DFT results

Mo (molybdenum) (Im-3m), interstitial carbon atom at the 71° 1/2⟨111⟩ dislocation (mixed character), b = 1/2⟨111⟩, line direction ⟨111⟩, slip plane (110), defect spacing of 8.1 Å along the line / DFT-PBEsol / C nearest-neighbour distance in bulk: 1.95 angstrom / Löwdin atomic charge on C (bulk): -0.71 e
Rh (metallic rhodium) (Fm-3m), carbon interstitial at an edge dislocation with Burgers vector b = 1/2⟨110⟩, b = 1/2⟨110⟩, line direction ⟨112⟩, slip plane (111), defect spacing of 9.3 Å along the line / DFT-PBEsol / C nearest-neighbour distance in bulk: 1.99 angstrom / Löwdin atomic charge on C (bulk): -0.59 e
W (tungsten) (Im-3m), carbon interstitial at a screw dislocation with Burgers vector b = 1/2⟨111⟩, Burgers vector b = 1/2⟨111⟩, ξ = ⟨111⟩, linear defect density of 1 per 8.2 Å / DFT-PBEsol / C nearest-neighbour distance in bulk: 1.94 angstrom / Löwdin atomic charge on C (bulk): -0.68 e
GaAs (gallium(III) arsenide) (F-43m), substitutional C on the As site at the As core of the undissociated 60° dislocation, Burgers vector 1/2⟨110⟩, line along ⟨110⟩, glide plane (111), core structure: glide set, with a 5/7 ring and a single period, one defect per 16.0 Å of line / DFT (r2SCAN) / nearest-neighbour distance of C in the bulk, charge state -1: 2.04 angstrom / q_Löwdin(C), bulk, defect charge -1: -0.75 e
Si (Fd-3m), C on Si's site at the perfect 60° dislocation, Burgers vector 1/2⟨110⟩, line along ⟨110⟩, glide plane (111), core structure: glide set, with a 5/7 ring and its core atoms paired along the line, one defect per 15.4 Å of line / DFT (r2SCAN) / nearest-neighbour distance of C in the bulk, charge state 0: 2.01 angstrom / q_Löwdin(C), bulk, defect charge 0: -0.77 e / defect-induced volume change upon relaxation in the bulk, charge 0: -25.1 Å³
Ru (ruthenium metal) (P6<sub>3</sub>/mmc), interstitial C atom at a prismatic edge dislocation with b = 1/3⟨11-20⟩, Burgers vector b = 1/3⟨11-20⟩, dislocation line ∥ [0001], glide plane (1-100), defect spacing along the line 8.5 Å / DFT-PBEsol / C nearest-neighbour distance in bulk: 1.99 angstrom / Löwdin atomic charge on C (bulk): -0.60 e
Cu (copper) (Fm-3m), C_i at the 1/2⟨110⟩ 60° dislocation, b = 1/2⟨110⟩, line direction ⟨110⟩, slip plane (111), defect spacing of 7.6 Å along the line / DFT-PBEsol / shortest bond length of C at the dislocation core: 1.9 angstrom / Löwdin charge on C at the dislocation core: -1.39 e / distance from the dislocation core center to the most stable site: 3.3 angstrom / ΔV/V (Voronoi) of its most favorable site in the clean core: 4.4 %